First-principles data

We ran RPBE on rescaled r2SCAN geometries on an added bromine atom in amorphous TiSi (single cell, most stable site, neighbours Ti 2.49, 2.51, 2.55, 2.60, 2.68 Å, no ZPE) (remark: not checked against measurements; a site's energy may be too low, if the glass itself settled; a most stable site has a host atom moved to another place, and a lower one may have been missed; a learned potential made the glass) and found that its energy change per atom on dissolving from Br$_{2}$ gas into the most stable site is 0.99 eV.
When polar Pca2₁ Hf$_{0.75}$Zr$_{0.25}$O$_{2}$ containing Mg on 3.12% of cation sites together with compensating O-site vacancies on 1.56% of O sites (zero stress, single Hf$_{23}$Zr$_{8}$MgO$_{63}$ SQS, homogeneous polarization switching via Pbcm, O ions crossing the cation planes) is calculated with r2SCAN+rVV10, the transition-state cell volume normalized per cation site is 32.61 Å3 and the calculated band-gap energy (at the transition state) is 3.95 eV.
When (100) cleavage of zinc telluride (ZnTe) (F-43m, cubic) (complementary Zn- and Te-terminated surfaces, initial interplanar distance 1.53 Å at the cleavage plane) is calculated with r²SCAN, the cohesive stress at a rigid separation of 0.15 Å is 5.03 GPa, the cohesive stress at a rigid separation of 0.3 Å is 9.06 GPa, the cohesive stress at a rigid separation of 0.45 Å is 12.0 GPa, the cohesive stress at a rigid separation of 0.6 Å is 14.3 GPa, the cohesive stress at a rigid separation of 0.8 Å is 15.9 GPa and the cohesive stress at a rigid separation of 0.97 Å is 16.1 GPa.
We ran PBEsol on r2SCAN+rVV10 geometries on a free-standing (001) film of 6 cation layers cut from polar orthorhombic (Pca21) ZrO2 (polar axis c, 1×2 cell, with 2 × (OH⁻ added on the positive face and H⁺ added on the negative face), doped with 2 Lu for Zr and 1 O vacancy per 53 Å² cell, dopants in the outermost cation layer at the polarization's positive face) (remark: not checked against measurements; sensitive to the arrangement of H) and found that its ΔE$_{vac}$(doped) − ΔE$_{vac}$(undoped) with ΔE$_{vac}$ taken as positive minus negative polar face is 0.52 eV.
We ran ωB97M-V/SMD//B3LYP-D4 with no outer waters on the aqueous conversion of [WO(C2O4)3]²⁻ (pentagonal bipyramidal, singlet, ligand bound by 6 carboxyl O) to [WO2(C2HO4)2(C2O4)]²⁻ (octahedral, singlet, ligand bound by 4 carboxyl O, protonated at carboxyl O ×2) (balanced by liquid water; ligand, in any protonation state: oxalate) (remark: not checked against measurements) and found that its standard free energy change ΔG° at 25 °C is 23.0 kJ mol⁻¹.
When the H$_\text{i}$-Ca$_\text{Ga}$ associate in wurtzite gallium mononitride (P6$_{3}$mc, hexagonal) (charge state +1, total spin 1/2, approximate point group C1) is calculated with r2SCAN on HSE06 geometries, the total spin population on the Ca atoms is 0.03 electrons, the total spin population on the Ga atoms is -0.03 electrons, the total spin population on the H atoms is 0.00 electrons and the total spin population on the N atoms is 1.00 electrons.
When a Si atom (bonded to 4 Si at 2.35 to 2.38 Å; 3.8 Å from the defect's centre; 9.3 Å into the Si from the interface) at a Si vacancy (charge 0; 9.3 Å into the Si from the interface) in a stack of Si$_{3}$N$_{4}$/Si(001) stack is calculated with HSE (remark: one small model of the interface), the silicon partial atomic charge (IAO scheme, ground state) is 0.00 e.
When 1.4×10²¹ cm⁻³ C-doped GaAlAs$_{2}$ (P-4m2 host, As-site dopant fraction 6.25%) (chemically ordered alloy, periodic neutral impurities, r2SCAN lattice of the undoped host, spin-orbit coupling neglected) is calculated with TASK on r2SCAN geometries (remark: the same calculation in HSE06 missed its lab check), the conductivity effective mass of the undoped host with the same number of holes in the rigid-band model is 0.503 m₀ and the unscreened Drude plasma frequency of the pure host with equivalent rigid-band hole doping is 1.94 eV.
When the reaction Sn* + 4 F* + 4 HBr(g) → Sn vacancy + SnBr4(g) + 4 HF(g) at a top Sn atom (originally bonded to 6 F) on SnF$_{4}$ surface with (001) orientation (surface unit cell of 1.65 nm²) is calculated with rev-vdW-DF2//r2SCAN+rVV10 (remark: r2SCAN+rVV10 missed its lab check on which materials etch), the total reaction energy per atom removed is 1.10 eV.
We ran r2SCAN+rVV10//rev-vdW-DF2 on Si$_{2}$H$_{6}$* → SiH$_{3}$SiH$_{2}$* + H* on NiSi(111) (Ni/Si-terminated) with 1.9 nm⁻² of preadsorbed N,N'-dimethylacetamidinate (1.54 nm² cell, Me-amd: N,N'-dimethylacetamidinate) (remark: the same calculation in rev-vdW-DF2 missed its lab check on clean surfaces' barriers; the layer rearranges into a higher form than its reference, and a lower one may exist; the search may have missed a lower arrangement of the layer; getting through the layer probably has a higher barrier; it binds differently on the clean surface; the clean surface's cell may differ in width; the clean surface's value is doubtful) and found that its transition-state energy relative to that on the clean surface, both referenced to the gas phase is 0.23 eV.
When the point defect Pd$_\text{Ti}$ in macedonite (lead(II) titanate) is calculated with DD-RSH-CAM, the no-phonon line energy for hole trapping by the defect in charge state -3 is 2.12 eV, the reorganization energy for hole capture by the q = -3 defect is 1.26 eV, the ⟨ħω⟩ (h⁺ capture, initial q = -3) is 46 meV, the classical energy barrier for hole capture by multiphonon emission at charge -3 is 0.15 eV, the PL peak position for radiative hole capture by the -3 charge state is 0.86 eV and the luminescence band width at 300 K for capture of a hole by the defect with charge -3 is 0.67 eV.
When the aqueous oxidation of the Ge-H bond of GeH3-H by H2SO5 (3 further explicit waters, etchant at 1 mol/L, its parts already together, one-step oxidation) is calculated with ωB97M-V/SMD//B3LYP-D4 (remark: this method missed its lab check; B3LYP-D4 and ωB97M-V disagree, so the saddle may be misplaced; probably too high, as this functional overestimates saddles with a long O-O bond; ωB97M-V's barriers for Ge and SiGe are far above those from measured etch rates), the gas-phase electronic component of the free-energy barrier at 25 °C is 128.3 kJ mol⁻¹, the continuum solvation contribution to the Gibbs energy of activation at 25 °C is -26.7 kJ mol⁻¹, the zero-point component ΔE$_{ZPE}$ of the Gibbs activation energy at 25 °C is -7.7 kJ mol⁻¹, the thermal enthalpy contribution to ΔG‡ at 25 °C is 1.9 kJ mol⁻¹ and the −TΔS‡ at 25 °C is 36.3 kJ mol⁻¹.
We ran RPBE on Cl migration along the fcc Cu Σ11 (113)[1-10] symmetric tilt GB (remark: the same calculation in r2SCAN missed its lab check) and found that its energy of substitutional Cl above the most favourable Cl configuration there is 0.00 eV, its energy of the Cl–vacancy complex on Cu sites above the most stable Cl configuration there is 0.09 eV and its energy difference between the Cl interstitial or interstitialcy and the most stable state of Cl there is 1.29 eV.
When an O atom (bonded to 3 Ga; 2.94 Å from the defect) at interstitial H (charge -1; as a hydroxyl; nearest metals Ga at 2.4 Å, Ga at 2.6 Å, Ga at 2.9 Å, Zn at 3.0 Å and Ga at 3.1 Å) in amorphous Ga-Zn oxide (Ga:Zn = 2:1) is calculated with HSE06 on r2SCAN geometries (remark: such values missed their lab check; a learned potential made the glass; metals trap two of the electrons), the ¹⁷O NMR quadrupolar coupling parameter C_Q is 5.84 MHz.
We ran HSE06 ΔSCF on an Al atom (bonded to 4 O at 1.72 to 1.87 Å; bonded to the added O; 3.8 Å into the amorphous Al2O3 from the interface) at interstitial O (charge 0; 2.3 Å into the amorphous Al2O3 from the interface) in a stack of amorphous Al2O3 on amorphous InGaZnO4 (remark: atoms' shifts narrowly missed their lab check; one small model of the interface; includes a wider rearrangement of the stack; atoms move off their sites; the frozen core made Al's shifts 12% off in test molecules) and found that its Al 2p XPS peak shift toward higher binding energy from the average position inside the amorphous Al$_{2}$O$_{3}$ before the defect is introduced is 0.40 eV.
We ran HSE06 on r2SCAN+rVV10 geometries on AgScP$_{2}$S$_{6}$ monolayer, CuInP$_{2}$S$_{6}$ structure type (relaxed from a polar start, dipole up) (remark: not checked against measurements; it has no polar well) and found that its VBM at K relative to the vacuum level above is -6.852 eV and its conduction band minimum at K relative to the top vacuum level is -3.790 eV.
We ran r2SCAN+rVV10 on the Pt(001)/P4mm-BaTiO$_{3}$(001)/Pt(001) junction in short circuit (17 cation planes, terminated by BaO, fcc Pt lattice-matched to the film, abrupt interfaces, single-domain polarization, all outermost cations at the top interface substituted by La, downward polarization (away from the top)) (remark: the same calculation in HSE06 missed its lab check) and found that its electron injection barrier at the electrode from which the polarization points away is 1.02 eV, its n-type Schottky barrier with polarisation pointing towards the interface is 1.23 eV, its hole barrier height for polarization directed away from the interface is 1.22 eV and its hole Schottky barrier height with polarization pointing toward the interface is 1.00 eV.
We ran r2SCAN ΔSCF on r2SCAN+rVV10 geometries on a surface Zn atom (bonded to 3 O, and to C of the adsorbate; 0.2 Å above the adsorbate-free surface's top heavy atom) beside the adsorbed product of the step ZnEt2 → ZnEt* + Et* on wurtzite (B4) ZnO with a bare (10-10) surface (adsorbed at a surface density of 0.75 × 10¹⁴ per cm²) (remark: its lab check passed, but had no case like this; its calibration, in a metal, may not carry over; the product may have lower forms) and found that its Zn 2p3/2 BE (vs. E$_{vac}$ of the adsorbate-free surface, one-point calibration to experiment) is 1025.95 eV.
When an O atom (bonded to 1 In and 2 Ga; to 3 Ga without the defect; 3.32 Å from the defect) at an O vacancy (charge 0; the missing O was bonded to 1 In and 2 Ga; nearest metals Ga at 1.4 Å, Ga at 1.5 Å, In at 3.3 Å, In at 3.4 Å and Ga at 3.5 Å) in amorphous multicomponent oxide with In, Ga and Zn cations in a mole ratio of 1:2:1 is calculated with LAK on r2SCAN geometries (remark: such values missed their lab check; a learned potential made the glass; includes a lasting rearrangement of the glass), the ¹⁷O NMR quadrupolar coupling parameter C_Q is 3.24 MHz.
When gaseous Hf2(C6H15NSi)2(NMe2)4 (C6H15NSi has SMILES CC[Si]([N-2])(CC)CC) (from a hypothetical P21/c polymorph, 2 formula units per primitive cell, isotypic with the Ti analogue) is calculated with rev-vdW-DF2, the total dipole moment μ$_{tot}$ is 0.00 D, the harmonic wavenumber of the lowest-frequency vibrational mode is 12 cm^-1, the mean r(Hf–N) is 2.048 Å and the mean ligand-bridged Hf–Hf distance is 3.041 Å.
When an adlayer of CH3 on Al-terminated Ni2Al3(10-11) (1.21 nm² cell) is calculated with r2SCAN+rVV10//rev-vdW-DF2 (remark: not checked against measurements), the mean adsorption energy per adsorbate at 0.8 per nm² (negative values mean binding) is -2.53 eV, the mean adsorption energy per adsorbate at 4.1 per nm² (negative values mean binding) is -2.44 eV, the mean adsorption energy per adsorbate at 5.8 per nm² (negative values mean binding) is -2.32 eV, the mean adsorption energy per adsorbate at 8.3 per nm² (negative values mean binding) is -2.20 eV, the mean adsorption energy per adsorbate at 9.1 per nm² (negative values mean binding) is -2.04 eV and the mean adsorption energy per adsorbate at 9.9 per nm² (negative values mean binding) is -1.92 eV.
When the reaction Al(CH3)3* → Al(CH3)2* + CH3* on Al/Ir-terminated IrAl(110) precovered with 9.8 F per nm² (1.02 nm² cell) is calculated with harmonic transition-state theory on optB88-vdW//rev-vdW-DF2 (remark: the same calculation in rev-vdW-DF2 missed its lab check on clean surfaces' barriers; the surface itself rearranges; an adsorbed state may be short-lived; the layer rearranges into a higher form than its reference, and a lower one may exist; the layer has a lower arrangement that the search missed; the search may have missed a lower arrangement of the layer; may include a further rebuilding of the surface; an earlier saddle may be higher), the lg(k$_{rev}$/s⁻¹) at 300 °C, site-normalised, unit coverages is 2.5.
When Ru in place of one Al atom 2.9 Å below the Al-terminated NiAl(100) surface is calculated with RPBE on rescaled rev-vdW-DF2 geometries (remark: the same calculation in rev-vdW-DF2 missed its lab check on pure metals; the clean slab may be magnetic), the substitution energy E$_{sub}$ (Ru on the Al site, elemental solid reference states) is 1.30 eV.
When the V$_\text{Al}$-Ga$_\text{Al}$ associate in alpha-aluminum(III) oxide (R-3c, rhombohedral) (charge 0, spin 3/2, about C1 symmetry, nucleus: O with 3 Al at 1.85 to 2.06 Å and 1 Ga at 2.05 Å, 2.34 Å from the atom with the most spin) is calculated with HSE (remark: a state with opposed spins is lower; the ground state is unsure), the net p-electron spin within the atom's projector augmented-wave sphere is 0.122 electrons.
When an O atom (bonded to 3 In and 1 Zn at 1.99 to 2.20 Å) in amorphous multicomponent oxide with In, Ga and Zn cations in a mole ratio of 5:1:6 (undefected host, quenched structure no. 6) is calculated with HSE06 on r2SCAN geometries (remark: such values missed their lab check; a learned potential made the glass), the ¹⁷O NMR quadrupolar coupling parameter C_Q is 3.39 MHz.
When an In atom (neighbours O at 2.02, 2.07, 2.09 and 2.13 Å; nearest metal In at 3.20 Å; 3.0 Å from the defect) at interstitial H (charge +1; as a hydroxyl; nearest metals Zn at 2.4 Å, In at 2.7 Å, In at 2.8 Å, In at 3.0 Å and In at 3.5 Å) in amorphous In-Zn oxide (In:Zn = 5:1) is calculated with r²SCAN (remark: such values missed their lab check, which had only other elements; a learned potential made the glass), the quadrupole coupling constant C_Q of ¹¹⁵In is 221 MHz and the η (EFG) is 0.78.
When CuPd (Pm-3m) (in tension along [111], other stresses relaxed) is calculated with r²SCAN (remark: past the first instability in r2SCAN), the elastic strain energy per atom under a tensile strain of 25% is 252.6 meV per atom.
When N$_{2}$ on the (100) surface of rhodium is calculated with detailed balance with unit sticking on rev-vdW-DF2 (remark: this method missed its lab check on binding energies), the log10 of the thermal desorption rate constant k$_{des}$ in s⁻¹ at 200 °C is 9.1, the log10 of the thermal desorption rate constant k$_{des}$ in s⁻¹ at 300 °C is 10.4 and the log10 of the thermal desorption rate constant k$_{des}$ in s⁻¹ at 400 °C is 11.3.
When the band of the up-and-down vibration of H bonded to three Ru (the lower in wavenumber of 2 such; one mode per cell) at the reacting site after the step SiH2* → SiH* + H* (earlier: SiH4 dissociates at its bond to H, then the fragment gives H to the face) on bare (0001)-oriented Ru (1.0 nm² supercell) is calculated with GGA-PBEsol (remark: not checked against measurements; one H had left the Si atom beforehand, which the equation doesn't show; the product may have lower forms), the infrared intensity per cell for polarization perpendicular to the surface is 0.0 km/mol.
We ran LAK on r2SCAN geometries on a Zn atom (bonded to 4 O; 3.65 Å from the defect) at interstitial H (charge -1; as H on metal; nearest metals Zn at 1.7 Å, Zn at 1.8 Å, Zn at 1.9 Å, Zn at 2.4 Å and Ga at 3.1 Å) in amorphous multicomponent oxide with In, Ga and Zn cations in a mole ratio of 1:3:6 (remark: such values missed their lab check; a learned potential made the glass; usually not the lowest form at this charge; includes a lasting rearrangement of the glass) and found that its C_Q(⁶⁷Zn) is 35.1 MHz.
We ran PBEsol at r2SCAN's lattice on the F$_\text{i}$-Mg$_\text{Si}$ associate in 4H-carborundum (4H polytype, charge +1, C1 but nearly Cs symmetry, local vibrational mode: the 2nd highest of 5, mostly of atoms other than the defect's F and Mg, in a phonon gap) (remark: its lab check passed, but had no case like this; the ground state's spin is unsure) and found that its harmonic wavenumber is 678 cm^-1.
We ran harmonic transition-state theory on r2SCAN+rVV10//rev-vdW-DF2 on the reaction Al(C2H5)3* → Al(C2H5)2* + C2H5* on Al-terminated Al3Ta(110) precovered with 7.2 Cl per nm² (1.4 nm² cell) (remark: the same calculation in rev-vdW-DF2 missed its lab check on clean surfaces' barriers; the surface itself rearranges; the layer rearranges into a lower form than its reference; the barrier may be far too high, as the path may not begin at the reactant's lowest pose; counts from the reactant's rearranged layer; the top may be too high, as its layer is in a higher form than the reactant's; may include a further rebuilding of the surface; may be too fast, as any rise to the separated fragments isn't counted) and found that its 200 °C forward rate constant, log10(k/s⁻¹) is 3.1, its 300 °C forward rate constant, log10(k/s⁻¹) is 4.6 and its 400 °C forward rate constant, log10(k/s⁻¹) is 5.6.